Computed values

Eu6ZnIn (P-6m2)
functional: DFT-PBEsol
remark: doubtful
density of electronic states g(E) within roughly 0.2 eV on either side of the Fermi level: 1.637 states/eV per atom
spin polarisation in the vicinity of the Fermi level: 19.64 %

CSi5 (P3m1, #156)
functional: DFT-r2SCAN
remark: doubtful
density of electronic states g(E) within roughly 0.2 eV on either side of the Fermi level: 0.059 states/eV per atom

SrAg4AsSb (R3m), -2.4% uniaxial strain along [0001], other dimensions held
functional: r2SCAN+rVV10
density of electronic states g(E) within roughly 0.2 eV on either side of the Fermi level: 0.125 states/eV per atom

Al2RhLi (Fm-3m, #225)
functional: SCAN
density of electronic states g(E) within roughly 0.2 eV on either side of the Fermi level: 0.346 states/eV per atom
Fermi-surface average of v_F: 8.698 10⁵ m/s

IrCeSi3 (I4mm, #107)
functional: DFT-PBEsol
remark: doubtful
density of electronic states g(E) within roughly 0.2 eV on either side of the Fermi level: 1.101 states/eV per atom
spin polarisation in the vicinity of the Fermi level: 36.17 %

ordered Hf0.5Zr0.5C (R-3m, #166)
functional: DFT (LDA)
density of electronic states g(E) within roughly 0.2 eV on either side of the Fermi level: 0.149 states/eV per atom

WTe2, 2D form
functional: PW91
density of electronic states g(E) within roughly 0.2 eV on either side of the Fermi level: 0.166 states/eV per atom

ordered CuCd0.5Zn0.5O2 (Pm, #6)
functional: DFT-PBE
density of electronic states g(E) within roughly 0.2 eV on either side of the Fermi level: 0.763 states/eV per atom